DFT results

r²SCAN gives an O atom (bonded to 2 Ga and 1 Zn; 2.81 Å from the defect) at an O vacancy holding one H (charge -1; as H on metal; the missing O was bonded to 1 In, 2 Ga and 1 Zn; nearest metals Ga at 2.0 Å, Zn at 2.0 Å, Ga at 2.2 Å, In at 2.4 Å and Zn at 3.3 Å) in amorphous InGaZnO<sub>4</sub> (a-InGaZnO<sub>4</sub>) (remark: such values missed their lab check; a learned potential made the glass; it may ionize in a larger cell; metals trap two of the electrons, and in HSE06 such forms are almost never as stable as charge +1) a ¹⁷O C_Q of 4.41 MHz and an EFG tensor asymmetry of 0.73.
LAK on r2SCAN geometries predicts that an O atom (bonded to 1 In, 1 Ga and 2 Zn; 3.13 Å from the defect) at an O vacancy (charge 0; the missing O was bonded to 1 Ga and 2 Zn; nearest metals Ga at 1.5 Å, Zn at 1.6 Å, Zn at 2.0 Å, Zn at 3.5 Å and Zn at 3.6 Å) in amorphous In-Ga-Zn oxide (In:Ga:Zn = 1:1:2) (remark: such values missed their lab check; a learned potential made the glass) has a ¹⁷O C_Q of 3.86 MHz.